Relaxed structures from a DFT study of the reaction Si-CH3 + HBr → Si-Br + CH4 of one molecule with one Si-CH3 bond in organosilicate glass (SiCOH) with one methyl group to each Si (modelled as Si22C22O33H66)

They can include metastable forms, forms that only their symmetry keeps from distorting, and reference structures, such as a clean host or a free molecule. Many lattices were held, and may come from another functional. Learned potentials proposed many of the starting structures, and made any amorphous part.

A cell of the film with the gas or its products, at a minimum along the reaction's path (1 Br, 22 C, 67 H, 33 O and 22 Si atoms), relaxed in r2SCAN+rVV10:
145
Lattice="11.7805 -0.0868 0.4694 -0.0951 12.0112 -0.5051 0.4679 -0.5009 11.1745" pbc="T T T"
O 0.886 5.533 0.154
O 0.742 10.635 0.24
C 10.392 0.172 0.559
H 10.866 1.158 0.557
H 9.929 3.354 0.65
H 7.704 9.358 0.588
Si 2.327 10.726 0.618
Si 2.392 5.616 0.793
H 2.594 1.15 0.859
H 9.178 4.941 0.891
H 5.388 8.787 0.976
C 8.568 8.843 1.02
H 7.106 11.694 1.02
O 6.974 2.602 1.091
O 2.685 7.172 1.126
C 9.47 4.015 1.395
H 4.053 0.455 1.539
H 10.064 -0.041 1.582
C 2.96 0.413 1.58
H 8.191 7.978 1.577
H 9.045 9.527 1.724
O 2.612 9.705 1.848
H 5.54 7.293 1.913
C 5.134 8.312 1.929
C 6.646 11.825 2.005
H 0.684 1.622 2.099
H 2.424 3.505 2.079
H 10.232 4.267 2.133
Si 8.019 3.198 2.17
Si 3.301 8.258 2.182
C 2.589 4.565 2.293
H 6.272 10.857 2.349
H 5.89 0.489 2.385
H 2.645 0.711 2.583
H 3.627 4.661 2.638
H 5.644 8.855 2.732
H 0.269 3.171 2.858
H 11.129 9.153 2.902
H 10.78 1.914 2.96
H 1.929 4.856 3.117
O 8.459 1.995 3.164
C 11.813 2.017 3.3
Br 6.865 4.699 3.369
O 9.112 11.584 3.4
H 11.317 5.808 3.641
Si 7.922 0.546 3.704
H 9.694 8.491 3.709
H 9.563 6.06 3.771
C 10.569 9.13 3.844
C 2.867 7.783 3.917
H 1.785 7.661 4.046
H 3.26 11.133 4.095
H 3.347 6.836 4.185
C 10.45 5.711 4.301
H 4.53 0.434 4.434
Si 10.152 10.826 4.408
O 11.526 11.689 4.461
H 10.308 4.665 4.588
H 3.211 8.536 4.635
H 11.207 8.659 4.6
H 7.419 8.726 4.851
Si 11.938 1.28 4.973
H 3.973 4.799 5.05
O 7.185 0.776 5.131
O 1.634 1.554 5.139
C 3.932 -0.129 5.157
H 10.607 6.314 5.196
H 0.658 4.641 5.3
H 1.252 9.768 5.343
H 6.546 10.207 5.281
H 4.525 11.363 5.327
C 7.059 9.331 5.693
O 10.82 2.007 5.895
H 5.356 5.492 5.912
O 9.472 10.816 5.897
C 4.398 4.98 6.041
Si 2.801 0.967 6.108
H 7.809 6.368 6.218
H 6.324 8.731 6.238
C 1.016 4.824 6.318
H 1.613 5.742 6.297
O 6.114 2.815 6.436
C 0.917 9.6 6.372
Si 7.059 1.52 6.554
H 1.667 3.99 6.594
H 3.726 5.644 6.589
H 1.033 8.536 6.601
O 3.541 2.279 6.707
Si 8.472 9.863 6.762
Si 4.684 3.404 6.942
H 11.629 9.742 6.886
O 8.493 1.965 7.11
Si 10.073 2.244 7.311
C 7.916 6.139 7.284
O 9.34 8.602 7.288
O 2.138 0.149 7.35
H 8.131 5.071 7.363
Si 1.832 10.694 7.528
O 6.364 0.482 7.595
O 10.224 3.824 7.665
O 10.734 6.412 7.704
H 6.961 6.334 7.777
H 5.037 7.723 7.785
Si 11.378 4.93 7.935
O 3.292 10.062 7.89
Si 9.297 7.134 7.99
O 7.95 10.705 8.063
H 10.626 0.145 8.453
O 4.738 3.703 8.538
H 1.297 7.583 8.52
C 10.74 1.212 8.669
C 5.193 8.104 8.799
Si 6.84 -0.287 8.947
H 11.801 1.408 8.854
H 7.381 3.726 8.857
H 2.635 6.473 8.892
O 1.01 10.933 8.909
H 6.272 8.184 8.975
Si 4.378 9.74 9.057
O 5.491 10.929 9.052
H 1.888 2.85 9.23
C 1.801 7.039 9.325
H 2.737 1.315 9.457
O 11.829 4.763 9.499
H 4.802 7.355 9.495
H 10.188 1.425 9.59
O 9.181 7.332 9.603
C 2.592 2.313 9.876
C 7.721 3.649 9.892
H 8.813 3.6 9.881
O 7.371 0.784 10.033
Si 4.171 3.25 9.994
H 2.217 7.769 10.023
Si 0.618 5.892 10.153
O 11.098 9.035 10.296
H 7.428 4.576 10.402
O 3.662 9.739 10.506
Si 6.945 2.204 10.72
O 5.323 2.345 10.716
Si 11.937 10.377 10.677
O 3.941 4.623 10.845
Si 10.146 7.823 10.827
H 2.107 2.217 10.854
H 9.979 -0.294 11.085
O 11.13 6.598 11.275

A cell of the film after the reaction, with the volatile product taken out (1 Br, 21 C, 63 H, 33 O and 22 Si atoms), relaxed in r2SCAN+rVV10:
140
Lattice="11.7805 -0.0868 0.4694 -0.0951 12.0112 -0.5051 0.4679 -0.5009 11.1745" pbc="T T T"
O 0.936 5.493 -0.014
O 0.708 10.695 0.258
C 10.313 0.141 0.514
H 10.765 1.137 0.529
Si 2.292 10.742 0.646
Si 2.401 5.597 0.706
H 7.753 9.235 0.667
H 5.325 8.842 0.877
H 2.7 1.164 0.963
C 8.634 8.703 1.042
H 7.137 11.685 1.04
O 7.152 2.622 1.128
H 10.207 3.466 1.064
H 9.284 4.979 1.094
O 2.661 7.152 1.07
H 9.956 -0.083 1.525
H 8.279 7.814 1.575
C 2.976 0.389 1.682
H 4.07 0.357 1.705
C 9.575 4.108 1.688
H 5.537 7.326 1.767
C 5.109 8.334 1.823
H 9.136 9.357 1.756
O 2.552 9.669 1.836
H 2.368 3.484 2.001
C 6.654 11.851 2.008
H 0.657 1.455 2.081
Si 3.285 8.235 2.125
C 2.531 4.544 2.213
Si 8.09 3.214 2.299
H 6.211 10.911 2.346
H 5.948 0.566 2.355
H 10.183 4.467 2.524
H 3.552 4.635 2.606
H 5.63 8.866 2.625
H 2.626 0.682 2.675
H 0.266 3.04 2.775
H 10.761 1.79 2.916
H 1.838 4.847 3.004
H 11.102 9.008 3.036
C 11.792 1.891 3.257
O 8.473 1.983 3.282
Br 6.853 4.692 3.444
O 9.109 11.518 3.396
Si 7.932 0.508 3.744
H 9.622 8.421 3.823
C 2.901 7.743 3.867
H 1.823 7.627 4.021
C 10.513 9.04 3.96
H 3.385 6.795 4.122
H 3.281 11.16 4.148
Si 10.124 10.773 4.442
H 4.513 0.494 4.486
O 11.51 11.617 4.486
H 3.263 8.497 4.576
H 11.112 8.585 4.757
H 7.342 8.788 4.838
Si 11.894 1.216 4.957
H 0.348 4.893 4.996
O 1.578 1.545 5.136
H 3.981 4.852 5.11
C 3.921 -0.076 5.207
O 7.198 0.677 5.182
H 1.255 9.8 5.341
H 6.444 10.235 5.325
H 4.517 11.446 5.395
C 6.983 9.36 5.703
O 10.748 1.945 5.842
H 1.521 5.813 5.946
O 9.418 10.829 5.918
H 1.494 4.037 6.039
C 0.871 4.933 5.96
Si 2.744 0.998 6.129
C 4.345 4.998 6.131
H 5.276 5.57 6.083
H 6.271 8.726 6.241
O 6.02 2.756 6.312
H 7.611 6.439 6.279
C 0.968 9.577 6.374
Si 7.023 1.518 6.545
H 1.184 8.522 6.566
O 3.441 2.331 6.736
H 3.606 5.589 6.679
Si 8.403 9.878 6.769
Si 4.658 3.382 6.946
H 11.665 9.624 6.925
O 8.433 2.055 7.085
Si 10.031 2.262 7.26
H 8.11 5.069 7.268
C 7.846 6.129 7.304
O 9.263 8.603 7.267
O 2.072 0.174 7.36
Si 1.824 10.715 7.538
O 10.238 3.843 7.57
O 10.684 6.437 7.621
O 6.348 0.54 7.655
Si 11.386 4.971 7.755
H 5.008 7.793 7.826
H 6.944 6.236 7.912
O 3.312 10.155 7.912
Si 9.248 7.132 7.958
O 7.9 10.711 8.081
H 10.536 0.178 8.451
O 4.857 3.599 8.544
H 1.35 7.671 8.476
C 10.688 1.245 8.636
H 11.76 1.412 8.782
H 2.721 6.599 8.838
C 5.222 8.203 8.818
H 7.553 3.774 8.917
H 6.307 8.308 8.921
O 0.978 10.92 8.908
Si 6.841 -0.235 8.996
Si 4.379 9.824 9.094
O 5.479 11.028 9.141
H 2.035 2.681 9.242
O 11.995 4.786 9.262
C 1.851 7.109 9.27
H 2.949 1.203 9.567
H 10.174 1.5 9.567
O 9.165 7.334 9.571
H 4.892 7.463 9.556
C 2.748 2.214 9.93
Si 4.288 3.22 10.021
H 8.965 3.636 9.969
C 7.872 3.687 9.957
Si 0.689 5.877 9.992
H 2.214 7.819 10.016
O 7.45 0.82 10.058
O 11.112 8.998 10.314
H 7.574 4.61 10.47
O 3.628 9.789 10.523
Si 11.905 10.372 10.677
Si 7.082 2.243 10.773
O 5.464 2.407 10.809
O 4.004 4.624 10.801
Si 10.167 7.757 10.788
H 2.25 2.143 10.903
H 9.923 -0.342 11.011
O 11.154 6.499 11.117

A cell of the film after the reaction, with the volatile product taken out (1 Br, 21 C, 63 H, 33 O and 22 Si atoms), relaxed in r2SCAN+rVV10:
140
Lattice="11.7805 -0.0868 0.4694 -0.0951 12.0112 -0.5051 0.4679 -0.5009 11.1745" pbc="T T T"
O 0.92 5.492 -0.002
O 0.703 10.685 0.267
C 10.309 0.133 0.512
H 10.758 1.131 0.525
Si 2.289 10.739 0.649
Si 2.384 5.599 0.719
H 7.749 9.251 0.673
H 5.33 8.8 0.881
H 2.665 1.164 0.955
C 8.625 8.713 1.05
H 7.122 11.684 1.046
O 7.132 2.629 1.134
H 10.195 3.454 1.053
H 9.283 4.973 1.086
O 2.644 7.154 1.082
H 9.945 -0.087 1.522
H 8.263 7.828 1.584
C 2.966 0.394 1.67
H 4.06 0.377 1.67
C 9.569 4.1 1.678
H 5.52 7.294 1.793
C 5.104 8.308 1.834
H 9.132 9.365 1.763
O 2.561 9.675 1.845
H 2.342 3.487 2.012
C 6.643 11.85 2.016
H 0.659 1.455 2.091
Si 3.279 8.233 2.135
C 2.507 4.546 2.227
Si 8.084 3.214 2.299
H 5.935 0.564 2.367
H 6.201 10.909 2.356
H 10.182 4.456 2.512
H 3.527 4.634 2.624
H 5.631 8.845 2.63
H 2.632 0.684 2.668
H 0.255 3.037 2.783
H 10.758 1.78 2.921
H 1.812 4.85 3.015
H 11.094 9.014 3.041
C 11.788 1.886 3.265
O 8.469 1.98 3.276
O 9.1 11.52 3.405
Br 6.867 4.699 3.456
Si 7.924 0.51 3.748
H 9.613 8.423 3.822
C 2.89 7.747 3.877
H 1.811 7.635 4.029
C 10.504 9.041 3.963
H 3.37 6.798 4.136
H 3.271 11.159 4.149
Si 10.115 10.772 4.45
H 4.505 0.492 4.485
O 11.502 11.616 4.495
H 3.253 8.501 4.585
H 11.101 8.584 4.759
H 7.321 8.757 4.878
Si 11.888 1.213 4.966
H 0.346 4.893 5.011
H 3.971 4.847 5.117
C 3.914 -0.08 5.208
O 7.189 0.689 5.184
O 1.569 1.54 5.152
H 1.251 9.797 5.345
H 6.465 10.246 5.309
H 4.511 11.44 5.392
C 6.973 9.368 5.72
O 10.739 1.946 5.846
O 9.412 10.828 5.927
C 0.865 4.934 5.976
H 1.513 5.815 5.964
Si 2.741 0.993 6.137
H 1.489 4.04 6.058
C 4.338 4.996 6.137
H 5.271 5.566 6.083
O 6.02 2.761 6.335
H 7.578 6.465 6.303
H 6.237 8.775 6.271
C 0.955 9.579 6.376
Si 7.018 1.518 6.556
H 1.151 8.521 6.57
O 3.44 2.326 6.742
H 3.603 5.592 6.684
Si 8.398 9.881 6.782
H 11.654 9.645 6.922
Si 4.651 3.383 6.958
O 8.43 2.044 7.099
H 8.108 5.076 7.247
Si 10.027 2.261 7.267
C 7.834 6.131 7.315
O 9.256 8.604 7.279
O 2.081 0.166 7.372
Si 1.823 10.704 7.544
O 10.226 3.844 7.572
O 10.674 6.437 7.635
O 6.342 0.531 7.657
Si 11.375 4.97 7.767
H 5.029 7.782 7.836
H 6.941 6.214 7.941
O 3.307 10.131 7.912
Si 9.237 7.132 7.97
O 7.904 10.717 8.096
H 10.551 0.182 8.46
H 1.338 7.657 8.475
C 10.697 1.251 8.641
O 4.838 3.605 8.557
H 11.769 1.425 8.784
C 5.219 8.188 8.834
H 7.526 3.774 8.919
H 2.708 6.59 8.852
O 0.981 10.911 8.916
Si 6.833 -0.238 9.002
H 6.303 8.29 8.963
Si 4.375 9.81 9.097
O 5.473 11.016 9.138
H 2.021 2.696 9.235
O 11.978 4.78 9.274
C 1.836 7.102 9.276
H 2.916 1.212 9.578
H 10.185 1.505 9.574
O 9.15 7.336 9.582
H 4.87 7.446 9.56
C 2.722 2.227 9.934
Si 4.268 3.223 10.032
H 8.943 3.627 9.963
C 7.85 3.686 9.958
Si 0.672 5.874 10.003
H 2.195 7.818 10.018
O 7.429 0.821 10.067
O 11.108 8.991 10.318
H 7.561 4.611 10.473
O 3.621 9.781 10.525
Si 11.903 10.364 10.683
Si 7.06 2.245 10.78
O 5.441 2.405 10.818
O 3.989 4.626 10.818
Si 10.156 7.758 10.797
H 2.211 2.166 10.901
H 9.921 -0.354 11.003
O 11.137 6.496 11.127

A cell of the film after the gas was taken out (22 C, 66 H, 33 O and 22 Si atoms), relaxed in r2SCAN+rVV10:
143
Lattice="11.7805 -0.0868 0.4694 -0.0951 12.0112 -0.5051 0.4679 -0.5009 11.1745" pbc="T T T"
O 1.083 5.53 0.035
O 0.86 10.702 0.295
C 10.475 0.176 0.562
H 10.925 1.173 0.565
Si 2.548 5.646 0.746
H 7.904 9.27 0.737
Si 2.444 10.774 0.674
H 2.784 1.195 0.942
H 5.484 8.924 0.917
O 2.794 7.204 1.113
C 8.793 8.749 1.104
H 7.227 11.642 1.124
O 7.189 2.684 1.227
H 10.207 3.556 1.153
H 9.288 5.061 1.247
H 10.126 -0.038 1.577
H 8.454 7.862 1.648
C 3.105 0.443 1.668
H 4.199 0.447 1.661
H 5.659 7.336 1.672
C 9.585 4.171 1.813
C 5.268 8.349 1.824
H 9.298 9.413 1.808
O 2.728 9.725 1.883
H 2.535 3.535 2.047
H 0.776 1.526 2.119
C 6.76 11.824 2.097
Si 3.444 8.281 2.158
C 2.692 4.597 2.256
H 6.056 0.542 2.443
Si 8.109 3.258 2.451
H 6.312 10.894 2.456
H 10.223 4.51 2.637
H 3.714 4.698 2.645
H 2.769 0.744 2.663
H 5.826 8.798 2.653
C 0.141 2.045 2.839
H 0.409 3.104 2.84
H 10.886 1.878 2.974
H 2.001 4.897 3.05
H 6.731 5.234 2.979
H 11.259 9.023 3.099
O 8.607 1.949 3.306
C 7.039 4.329 3.519
O 9.23 11.495 3.46
Si 8.063 0.5 3.8
H 6.134 3.789 3.818
C 3.083 7.795 3.906
H 9.786 8.436 3.896
C 10.677 9.056 4.027
H 2.008 7.666 4.07
H 3.579 6.855 4.166
H 3.404 11.207 4.157
H 7.552 4.636 4.437
H 4.647 0.532 4.514
Si 0.251 1.342 4.527
Si 10.278 10.792 4.497
O 11.653 11.656 4.504
H 3.441 8.559 4.606
H 11.282 8.605 4.821
H 7.5 8.847 4.914
H 4.083 4.847 5.121
H 0.518 4.93 5.062
C 4.051 -0.044 5.228
O 7.342 0.686 5.25
O 1.715 1.582 5.179
H 1.396 9.849 5.38
H 6.616 10.3 5.402
H 4.645 11.46 5.406
C 7.148 9.422 5.78
O 10.887 1.969 5.897
C 1.024 4.967 6.034
H 5.446 5.557 6.006
H 1.673 5.848 6.034
O 9.604 10.86 5.988
H 1.647 4.073 6.121
C 4.503 5.012 6.118
Si 2.884 1.028 6.165
H 7.742 6.51 6.345
H 6.435 8.795 6.324
O 6.173 2.777 6.361
C 1.137 9.598 6.413
Si 7.17 1.533 6.607
H 1.397 8.549 6.582
H 3.807 5.643 6.677
O 3.591 2.358 6.769
Si 8.574 9.929 6.841
Si 4.804 3.414 6.976
H 11.831 9.603 6.988
O 8.579 2.078 7.143
Si 10.176 2.291 7.316
H 8.262 5.113 7.295
O 9.415 8.642 7.342
O 2.22 0.204 7.4
C 7.989 6.17 7.357
O 10.373 3.878 7.608
Si 1.98 10.744 7.579
O 6.493 0.574 7.731
O 10.825 6.469 7.68
Si 11.523 5.001 7.814
H 5.153 7.812 7.847
H 7.089 6.253 7.972
Si 9.392 7.167 8.023
O 3.473 10.194 7.951
O 8.082 10.773 8.149
H 10.713 0.221 8.517
H 1.469 7.686 8.504
O 4.983 3.668 8.569
C 10.843 1.292 8.699
C 5.355 8.208 8.847
H 11.911 1.48 8.851
H 2.843 6.615 8.854
O 1.134 10.943 8.949
H 7.711 3.765 8.976
H 6.44 8.299 8.968
Si 6.999 -0.201 9.07
Si 4.534 9.839 9.131
O 5.649 11.026 9.196
H 2.151 2.789 9.255
O 12.117 4.809 9.325
C 1.982 7.131 9.295
H 3.036 1.291 9.568
H 10.318 1.541 9.626
O 9.303 7.358 9.637
H 5.005 7.465 9.572
C 2.853 2.303 9.941
Si 4.413 3.276 10.043
C 7.999 3.707 10.028
Si 0.825 5.908 10.043
H 2.357 7.847 10.028
O 7.58 0.851 10.148
H 9.092 3.663 10.074
O 11.251 9.033 10.349
H 7.684 4.644 10.506
O 3.778 9.797 10.558
Si 12.056 10.399 10.718
O 5.57 2.433 10.818
O 4.154 4.679 10.842
Si 10.314 7.795 10.843
H 2.35 2.231 10.911
Si 7.194 2.276 10.857
H 10.077 -0.309 11.068
O 11.302 6.541 11.177

A cell of the film with the gas or its products, at a minimum along the reaction's path (1 Br, 22 C, 67 H, 33 O and 22 Si atoms), relaxed in r2SCAN+rVV10:
145
Lattice="11.0894 -0.0019 -0.0105 -0.0254 12.0279 0.3979 -0.02 0.3939 12.4046" pbc="T T T"
H 10.738 2.57 0.198
C 10.946 3.644 0.18
H 9.991 4.161 0.288
Si 4.131 3.555 0.676
H 3.963 9.867 0.735
O 2.557 3.808 0.874
O 4.974 4.911 0.959
Si 6.232 8.931 0.972
O 5.813 7.356 1.161
H 5.113 11.081 1.325
C 4.809 10.032 1.413
H 4.238 1.242 1.528
Si 1.085 4.097 1.475
Si 2.032 6.94 1.493
H 0.39 8.778 1.629
H 10.486 0.396 1.724
C 4.644 2.215 1.822
O 1.026 5.694 1.835
H 5.726 2.12 1.916
Si 4.993 6.206 1.954
O 7.479 9.249 1.976
H 2.039 9.318 1.982
H 0.673 11.242 1.974
H 8.397 6.515 2.136
C 1.323 8.504 2.127
H 9.067 2.645 2.242
O 3.46 6.686 2.224
H 9.222 4.402 2.366
H 10.05 7.087 2.374
H 4.467 9.861 2.44
H 7.635 3.641 2.534
H 0.895 0.619 2.65
C 0.161 11.899 2.682
H 4.228 2.456 2.808
O 0.905 3.229 2.832
C 8.7 3.532 2.769
C 9.06 7.038 2.832
H 7.49 12.008 2.968
H 1.12 8.438 3.201
Si 8.377 8.705 3.21
O 9.558 9.781 3.438
H 6.157 0.627 3.494
H 6.8 5.671 3.582
C 5.716 5.788 3.591
H 9.14 6.423 3.733
C 6.978 11.969 3.937
H 5.296 4.85 3.97
Si 10.495 10.945 4.055
H 6.588 10.956 4.059
H 5.481 6.569 4.322
H 4.233 0.372 4.423
Si 0.961 3.196 4.459
O 7.431 8.638 4.541
Si 8.949 3.355 4.585
H 3.054 4.427 4.721
H 1.687 5.543 4.757
Si 8.139 0.423 4.906
O 1.588 1.763 4.908
O 10.526 3.291 4.985
O 0.522 10.241 5.013
O 9.624 11.934 5.005
O 8.178 2.029 5.084
C 2.03 4.561 5.092
H 4.71 1.892 5.203
C 4.249 0.912 5.375
O 8.289 4.595 5.388
H 10.601 6.544 5.508
H 2.926 8.753 5.911
Si 2.54 1.057 6.024
H 4.899 0.361 6.061
Si 7.469 8.388 6.147
H 2.074 4.561 6.186
C 10.367 6.17 6.511
O 7.544 6.804 6.485
Si 1.102 10.25 6.53
Si 8.618 5.592 6.623
H 5.688 10.045 6.569
H 11.037 5.333 6.726
H 1.625 7.855 6.712
H 5.099 8.372 6.661
C 2.196 8.789 6.728
O 8.842 9.066 6.708
O 7.609 11.861 6.728
O 1.935 11.616 6.779
C 5.931 9.037 6.912
H 10.579 6.963 7.227
O 2.539 1.932 7.401
O 10.991 10.234 7.627
H 2.74 8.834 7.674
H 4.08 4.412 7.805
O 8.338 4.831 8.031
H 6.02 9.052 8.004
Si 9.582 9.571 8.053
O 8.776 1.242 8.3
Si 7.829 11.984 8.334
H 5.705 0.999 8.374
O 0.228 1.942 8.63
H 5.324 3.473 8.627
C 4.646 4.326 8.739
H 5.527 11.264 8.741
H 5.266 5.221 8.847
O 8.64 10.644 8.818
Si 1.825 1.774 8.86
H 4.106 7.699 9.029
O 9.828 8.332 9.054
C 6.155 12.091 9.089
Si 9.877 1.791 9.365
Si 8.871 4.755 9.566
H 1.751 11.351 9.56
O 10.12 5.795 9.728
O 2.361 2.985 9.803
O 9.409 3.259 9.864
O 1.063 7.445 9.948
H 3.325 12.04 10.006
Si 3.486 4.094 10.148
Si 10.536 7.317 10.107
C 3.873 7.995 10.056
H 3.701 9.076 10.072
C 2.241 12.195 10.057
H 6.178 12.079 10.179
O 2.716 5.462 10.546
H 7.169 6.238 10.529
H 6.668 4.55 10.656
C 7.525 5.222 10.736
Si 2.442 7.053 10.72
H 4.754 7.782 10.673
C 10.098 0.6 10.765
H 10.502 11.7 10.77
H 5.933 9.879 10.988
H 1.954 12.188 11.113
H 7.243 8.718 11.194
H 10.788 0.992 11.519
H 5.727 2.46 11.529
O 4.321 3.571 11.486
H 0.242 4.279 11.606
C 6.772 9.603 11.633
H 7.503 10.417 11.586
H 9.138 12.365 11.663
Br 6.933 1.705 11.848
H 7.861 5.189 11.778
C 9.997 7.734 11.816
H 8.922 7.571 11.939
H 10.202 8.783 12.056
O 2.251 7.4 12.293
H 10.507 7.104 12.549

A cell of the film with the gas or its products, at a minimum along the reaction's path (1 Br, 22 C, 67 H, 33 O and 22 Si atoms), relaxed in r2SCAN+rVV10:
145
Lattice="11.0894 -0.0019 -0.0105 -0.0254 12.0279 0.3979 -0.02 0.3939 12.4046" pbc="T T T"
H 4.814 1.087 0.094
C 0.509 3.175 0.159
Si 4.486 3.504 0.259
H 10.564 3.497 0.291
C 5.434 1.94 0.391
Br 8.689 0.15 0.472
O 5.388 4.756 0.799
O 6.128 7.27 1.039
Si 6.309 8.9 1.01
O 3.153 3.396 1.188
H 3.939 9.543 1.202
O 3.596 6.633 1.261
H 5.768 1.771 1.419
H 8.324 10.843 1.352
Si 1.595 3.667 1.564
Si 5.106 6.138 1.612
Si 1.999 6.719 1.562
C 4.844 9.721 1.794
O 1.419 5.248 1.943
O 7.663 9.26 1.899
H 4.998 10.803 1.865
H 9.056 2.684 1.975
H 9.98 7.078 2.045
H 0.104 0.565 2.146
H 9.486 4.4 2.103
H 0.623 10.976 2.089
H 7.783 3.897 2.155
H 8.399 6.365 2.37
C 8.801 3.63 2.466
H 2.015 8.907 2.673
C 9.182 7.005 2.785
H 4.665 9.345 2.808
O 1.229 2.823 2.899
C 1.691 7.897 2.94
C 0.504 11.665 2.932
H 7.111 11.942 2.939
H 0.642 7.954 3.24
Si 8.482 8.648 3.191
H 1.491 11.903 3.337
C 5.311 5.892 3.424
O 9.65 9.706 3.517
H 5.848 0.417 3.627
H 6.327 5.596 3.704
H 9.581 6.508 3.672
H 4.63 5.109 3.775
H 2.273 7.589 3.816
H 5.077 6.81 3.975
C 6.742 11.863 3.961
H 6.491 10.817 4.157
Si 10.508 10.906 4.206
Si 8.928 3.394 4.288
O 7.433 8.511 4.43
Si 0.959 2.94 4.505
H 4.217 1.196 4.657
O 8.051 2.1 4.698
O 10.478 3.231 4.743
H 1.817 5.231 4.734
Si 7.997 0.484 4.76
H 3.653 11.544 4.921
O 9.473 11.955 4.881
H 3.075 4.027 5.077
O 8.319 4.651 5.117
C 3.879 0.327 5.232
O 1.314 1.501 5.173
C 2.017 4.271 5.222
O 0.345 10.256 5.381
H 10.639 6.558 5.532
Si 7.348 8.296 6.045
Si 2.389 0.816 6.184
H 1.824 8.022 6.231
H 4.917 8.312 6.18
H 1.865 4.392 6.298
H 4.682 12.054 6.28
O 7.511 6.729 6.429
H 5.575 9.951 6.391
Si 8.595 5.514 6.467
C 10.331 6.15 6.501
C 5.72 8.896 6.641
O 8.589 9.128 6.695
O 7.475 12.099 6.652
H 11.019 5.341 6.759
Si 0.878 10.178 6.908
C 1.994 8.716 7.061
H 3.047 9.008 7.052
H 10.457 6.937 7.248
O 2.862 1.886 7.322
O 1.647 11.565 7.302
H 5.635 8.783 7.727
Si 7.982 0.254 7.793
O 9.303 1.214 7.797
O 8.292 4.586 7.775
O 10.721 10.022 7.93
H 1.789 8.175 7.988
H 3.951 6.535 8.133
Si 9.192 9.558 8.135
H 6.314 1.925 8.43
O 0.555 2.389 8.376
H 5.249 5.37 8.414
Si 2.151 2.43 8.686
H 5.754 0.288 8.82
C 6.626 0.951 8.824
O 8.341 10.79 8.752
C 4.51 6.004 8.913
Si 10.253 1.818 8.98
O 2.557 3.982 8.96
O 9.086 8.297 9.144
Si 8.746 4.508 9.343
H 5.049 6.752 9.505
O 9.481 3.089 9.648
O 9.779 5.748 9.598
H 3.31 8.798 9.605
H 2.479 0.324 9.913
H 6.946 1.086 9.864
Si 3.334 5.024 9.937
H 0.142 11.755 9.968
C 10.63 0.425 10.125
C 2.723 1.375 10.09
Si 9.872 7.276 10.144
O 0.346 7.729 10.128
H 3.813 1.464 10.156
H 6.555 3.875 10.249
H 6.828 5.606 10.448
C 7.313 4.628 10.485
C 2.941 8.812 10.633
O 2.267 6.014 10.669
H 2.516 9.802 10.831
H 9.701 11.913 10.812
H 0.068 0.712 11.047
Si 1.697 7.503 10.993
H 5.791 9.54 11.013
H 2.307 1.676 11.055
O 4.056 4.163 11.112
H 3.794 8.672 11.306
H 7.536 9.57 11.277
H 7.641 4.462 11.518
H 0.842 4.002 11.621
C 6.576 9.892 11.69
H 6.56 10.987 11.662
C 9.179 7.354 11.839
H 8.102 7.166 11.867
H 6.302 2.342 12.159
H 9.372 8.322 12.311
H 0.474 2.478 12.456
H 9.665 6.586 12.451
O 1.284 7.59 12.572
